Calculated properties

r²SCAN + transition-state theory with a kT/h prefactor run on O-site vacancy near the SiO2 (nitrided)/SiC (4H, polar faces) interface, 2.1 Å into the amorphous SiO2 from interface 1, the Si face, (0001), of 4H-SiC against nitrided SiO2, total charge 0, reaction: Si-Si + H2O → Si-OH + H-Si (remark: one path at one site in one model; not checked against measurements) finished: base-10 logarithm of the zero-point-corrected forward rate in s⁻¹ at 125 °C = 4.5, base-10 logarithm of the zero-point-corrected forward rate in s⁻¹ at 400 °C = 8.1, log10(k_reverse [s⁻¹]) at 125 °C, incl. ZPE = -20.2, log10(k_reverse [s⁻¹]) at 400 °C, incl. ZPE = -6.5
r²SCAN+rVV10 + transition-state theory with a kT/h prefactor run on a Si dangling bond (backed by three O) near the interface of SiO2 on Si(001), 3.1 Å into the amorphous SiO2 from interface 1, total charge 0, reaction: Si• + HF → Si-F + H (remark: one path at one site in one model; not checked against measurements) finished: base-10 logarithm of the zero-point-corrected forward rate in s⁻¹ at 125 °C = 4.1, base-10 logarithm of the zero-point-corrected forward rate in s⁻¹ at 400 °C = 8.0
r²SCAN+rVV10 + transition-state theory with a kT/h prefactor run on Si•(Si₂Ge) dangling bond near the SiO2/Si0.5Ge0.5(001) interface with the Si0.5Ge0.5 held to the Si in-plane lattice, 0.8 Å into the Si0.5Ge0.5 from interface 2, total charge 0, reaction: Si-H + HF → Si-F + H2 (remark: one path at one site in one model; the reactants have a lower arrangement; not checked against measurements) finished: base-10 logarithm of the zero-point-corrected forward rate in s⁻¹ at 125 °C = -3.3, base-10 logarithm of the zero-point-corrected forward rate in s⁻¹ at 400 °C = 3.6